Computed values

As1 Ga3 P1 Sb1 [P3m1] (lattice parameters set to In3SbPAs values) was studied in GGA-PBE, where its mean nearest-neighbour (NN) spacing equals 2.641 Å and its average nearest-neighbor distance at the 4-coordinate Ga site equals 2.715 Å.
Within GGA-PBEsol, C7 Hf5 Zr2 [I4/mmm] ((001)-plane biaxial strain: -3%, cell clamped out of plane) is found to have a mean nearest-neighbour (NN) spacing of 2.243 Å, a shortest center-to-vertex distance in the C coordination polyhedron of 2.243 Å and a maximum distance from C to its first-shell neighbors of 2.325 Å.
HfTiGe2 [Cmmm] (on the lattice of HfTiSi2) was studied in GGA-PBE, where its mean nearest-neighbour (NN) spacing equals 2.645 Å and its average nearest-neighbor distance at the 12-coordinate Ge site equals 2.858 Å.
Within GGA-PBE, Fe3 Sn2 V3 [P-6m2] (uniaxial ε_[0001] = +4.5%, ε_⊥ = 0) is found to have a mean nearest-neighbour (NN) spacing of 2.556 Å, a shortest center-to-vertex distance in the Fe coordination polyhedron of 2.460 Å and a maximum distance from Fe to its first-shell neighbors of 3.097 Å.
C4 Hf2 Mo1 Zr1 [C2/m] (+4.5% shear, axes [100] and [010]) was studied in GGA-PBE, where its mean nearest-neighbour (NN) spacing equals 2.232 Å, its shortest center-to-vertex distance in the Hf coordination polyhedron equals 2.257 Å and its maximum distance from Hf to its first-shell neighbors equals 2.358 Å.
NaMgNdHg [F-43m] (+2% uniaxial strain along [001], other dimensions held) was studied in GGA-PBEsol (remark: not the ground state), where its mean nearest-neighbour (NN) spacing equals 3.258 Å, its shortest center-to-vertex distance in the Nd coordination polyhedron equals 3.258 Å and its maximum distance from Nd to its first-shell neighbors equals 3.258 Å.
Ba2 O6 Ru1 V1 [P4/mmm] (+3.6% shear, axes [100] and [001]) was studied in GGA-PBE, where its mean nearest-neighbour (NN) spacing equals 2.123 Å, its shortest center-to-vertex distance in the O coordination polyhedron equals 1.872 Å and its maximum distance from O to its first-shell neighbors equals 2.065 Å.
Ca1 O6 Sn1 Zr2 [P4/mmm] (lattice parameters set to PbSnZr2O6 values) was studied in GGA-PBEsol, where its mean nearest-neighbour (NN) spacing equals 2.228 Å and its average nearest-neighbor distance at the 12-coordinate Ca site equals 2.884 Å.
A sheet of Mo2S3Se (+0.5% biaxial strain in its plane) was studied in GGA-PBEsol, where its mean nearest-neighbour (NN) spacing equals 2.412 Å, its thickness d from the bottommost to the topmost atom equals 3.261 Å, its shortest center-to-vertex distance in the Se coordination polyhedron equals 2.517 Å and its maximum distance from Se to its first-shell neighbors equals 2.520 Å.
Ba2CuCrF8 [Fmmm] (+1.5% biaxial strain in the (100) plane, other dimensions held) was studied in GGA-PBE, where its mean nearest-neighbour (NN) spacing equals 2.086 Å, its shortest center-to-vertex distance in the F coordination polyhedron equals 1.942 Å and its maximum distance from F to its first-shell neighbors equals 1.976 Å.
Within GGA-PBE, Ga2Al3P5 [I-4m2] (on the lattice of Ga2Al3As5) is found to have a mean nearest-neighbour (NN) spacing of 2.482 Å and an average nearest-neighbor distance at the 4-coordinate P site of 2.485 Å.
Within GGA-PBEsol, ordered AlP0.25As0.75 [R3m] ((0001)-plane biaxial strain: +3%, cell clamped out of plane) is found to have a mean nearest-neighbour (NN) spacing of 2.460 Å, a shortest center-to-vertex distance in the Al coordination polyhedron of 2.394 Å and a maximum distance from Al to its first-shell neighbors of 2.501 Å.
Within GGA-PBEsol, Ag1 Li1 O6 Ta2 [R32] ((0001)-plane biaxial strain: +3%, cell clamped out of plane) is found to have a mean nearest-neighbour (NN) spacing of 2.072 Å, a shortest center-to-vertex distance in the Ag coordination polyhedron of 2.387 Å and a maximum distance from Ag to its first-shell neighbors of 2.387 Å.
ordered W0.25Mo0.75N [P-6m2] (+3.38% shear, axes [11-20] and [1-100]) was studied in GGA-PBE, where its mean nearest-neighbour (NN) spacing equals 2.151 Å, its shortest center-to-vertex distance in the N coordination polyhedron equals 2.127 Å and its maximum distance from N to its first-shell neighbors equals 2.263 Å.
Co1 Fe1 Ni2 [Pmmm] (lattice parameters set to FeCoPt2 values) was studied in GGA-PBEsol, where its mean nearest-neighbour (NN) spacing equals 2.617 Å and its average nearest-neighbor distance at the 12-coordinate Ni site equals 2.652 Å.
Within GGA-PBEsol, Fe1 Mn2 Pt1 [Pmmm] (lattice parameters set to FePd2Pt values) is found to have a mean nearest-neighbour (NN) spacing of 2.673 Å and an average nearest-neighbor distance at the 12-coordinate Mn site of 2.711 Å.